Simulation summary

compound; system; functional; remark; Em of the whole wall for one step, with O retained in its cation tetrahedron [mJ/m²]; polarization jump across the domain wall, O kept within its cation tetrahedron [μC cm⁻²]
the 180° domain wall on (010) in polar orthorhombic (Pca21) ZrO2; with the tetragonal pattern reversed and the polar layers in register, which is locally Pbca, at -3% biaxial strain across the polar axis; GGA-PBEsol; not checked against measurements; 323.4; 128.9